* ReO3-type UO3, U interstitial (U_i), in equilibrium with the phases into which the crystal would decompose: r2SCAN with HSE06 band edges (remark: further charges may be stable; The perfect crystal gains by a distortion that a defect or a carrier set off in another calculation, so it is probably unstable at 0 K, and these numbers are for the undistorted form) energy of defect formation with the Fermi level at the gap centre 1.23 eV
* monoclinic InGaZnO4 in P2/m, #10, H-W pair (H_i–W_In), an ordered alloy: r²SCAN (remark: W_In–H_i(+4) may not be converged; W_In(+3) may not be converged) association energy for W_In³⁺ + H_i⁺ -> (W_In–H_i)⁴⁺ (positive means attraction) -0.67 eV
* Ta2V0.917Mg0.083O6 in P42/mnm, random alloy: r2SCAN+U average V–O bond length 2.12 Å, average Mg–O bond length 2.10 Å
* cubic MgZn3S4 in P-43m, #215, Mg on the Zn site (Mg_Zn), in the growth that favours it most: r2SCAN with HSE06 band edges formation energy in the 0 charge state with the Fermi level at the valence band maximum 0.07 eV
* ZrSe1.125S1.875 in P21/m, #11, substitutionally disordered alloy: HSE calculated band-gap energy (incl. SOC) 1.65 eV, calculated direct gap Eg^dir 1.76 eV, calculated bowing parameter b of the energy gap 0.34 eV
* LiTlNd2Mo4O16 in C2/c, N on O's site, site 8f at 0.15 0.17 0.04: r2SCAN with HSE06 band edges unpaired electron count at charge +3 0.00, unpaired electron count at charge +2 1, unpaired electron count at charge +1 0.00, unpaired electron count at charge 0 1, unpaired electron count at charge -1 0.00
* orthorhombic AgInS2, Mg-for-In substitution (Mg_In), in the growth that favours it most: r2SCAN with HSE06 band edges formation energy in the +1 charge state with the Fermi level at the valence band maximum 1.06 eV, formation energy in the 0 charge state with the Fermi level at the valence band maximum 1.14 eV, formation energy in the -1 charge state with the Fermi level at the valence band maximum 1.25 eV
* tetragonal MnFe4B2P in I4/mcm, #140, (110) surface plane, top layer 2 Fe, then Mn2P2 and, on the other side, top layer B, then Fe4B2: r²SCAN mean surface excess energy per unit area 2.27 J m-2, tensile surface stress averaged over both faces and all in-plane directions 3.3 N/m